Calculated properties

Crystal	Symmetry	System	Functional	Result
GeSiO4	Cmmm	Cl substituting for O (next to 1 Ge and 2 Si), 1 in 16	PBE	a 6.102 angstrom; cell length b 7.238 angstrom; cell length c 2.811 angstrom; mean distance between the dopant and its 3 nearest neighbours 2.372 angstrom; atomic volume change ΔΩ/Ω$_0$ 15.88 %
CdHgSTe	R3m, #160	As$_{Te}$, sublattice concentration 1/7	PBEsol	a 4.321 angstrom; cell length c 21.51 angstrom; mean distance between the dopant and its 4 nearest neighbours 2.555 angstrom; atomic volume change ΔΩ/Ω$_0$ -1.839 %